Computed values

HSE06@PBE gives a sheet of 3R-MoS2 (R3m) (1 layer) a calculated E_g of 2.20 eV.
RPBE gives the (100) surface of Mn2FeSn (Ama2) (6.3 Å film) an electronic DOS in a window of about ±0.2 eV centered on the Fermi energy of 0.928 states/eV per atom, a spin polarisation near the Fermi level of -30.29 % and a maximum spin magnetic moment on a single atom of 3.559 μB.
DFT (PBE) gives hafnium incorporated on the tantalum sublattice in NbTaP₂ (P-6m2) (1 in 9) an energy of substitution of -0.18 eV.
DFT (PBE) gives the IrHfSi₂ (100) surface (Pmn2₁) (12.1 Å film) a mean nearest-neighbour distance of 2.513 Å, a film thickness measured between the outermost atomic centers of 10.53 Å and a minimum interatomic distance of 2.338 Å.
DFT (PBE) gives a neutral nitrogen vacancy defect (site 5 of 6) in Nb₃TiHf₂N₆ (P3m1) (48-atom cell) an electronic DOS in a window of about ±0.4 eV centered on the Fermi energy of 0.345 states/eV per atom.
DFT (PBEsol) gives the alpha-cristobalite germanium dioxide (001) surface (P4₁2₁2) (7.2 Å film) a surface energy σ of 1.54 J m-2.
DFT-LDA predicts that an atomically thin sheet of ReSSe (P-3m1) (1 layer) (remark: doubtful: it includes the strain energy of another functional's geometry) has a ΔH_f of -0.26 eV atom⁻¹.
DFT-LDA predicts that a (100) film of PdNiGe2 (about 9 Å thick (on the ordered crystal's own axes), with Pt for the outermost Ni) has a vacuum work function of 5.05 eV.
DFT-LDA gives a neutral carbon vacancy defect in CSi₇ (Amm2) (32-atom cell, C-rich) (remark: doubtful: it includes the strain energy of another functional's geometry) an energy of formation of 0.82 eV.
SevenNet-0 (machine-learned potential) gives a neutral lanthanum vacancy defect in lanthanum aluminate (Imma) (40-atom cell, from the pure elements) an energy of formation of 11.62 eV.
DFT-LDA predicts that SnSeS (Imma) (remark: doubtful: it includes the strain energy of another functional's geometry) has a ΔH_f of -0.39 eV atom⁻¹.
DFT (PBE) predicts that a neutral C vacancy in Nb3CN2 (Amm2) (30-atom cell, from the pure elements) has an energy of formation of 1.56 eV.
DFT (PBE) gives the MgCaLi₄Si₂ (11-20) surface (R3m) (6.7 Å film) an ionisation energy of 3.51 eV.
r2SCAN meta-GGA gives carbon incorporated on the nitrogen sublattice (next to 1 Mo and 2 W) in AlMo₂WN₄ (P1) (1 in 12) an electronic DOS in a window of about ±0.4 eV centered on the Fermi energy of 0.375 states/eV per atom.
PBE+D3(BJ) gives the lanthanum copper oxysulfide (100) surface (P4/nmm) (8.0 Å film) an EA of 2.23 eV.
DFT-LDA gives K substituting for Ba in BaSrCuO2Br (R3m) (1 in 4) a maximum spin magnetic moment on a single atom of 0.150 μB.